| crystal | system | theory | remark | ¹⁷O quadrupole coupling constant (C_Q) [MHz] |
|---|---|---|---|---|
| a-InGaZnO (In:Ga:Zn = 2:1:2) | O atom (bonded to 2 In and 1 Ga; to 2 In, 1 Ga and 1 Zn without the defect; 2.76 Å from the defect) at an O vacancy (charge 0; the missing O was bonded to 3 In and 1 Ga; nearest metals Ga at 1.8 Å, In at 2.0 Å, In at 2.4 Å, In at 2.5 Å and Ga at 3.5 Å) | LAK on r2SCAN geometries | such values missed their lab check; a learned potential made the glass | 3.29 |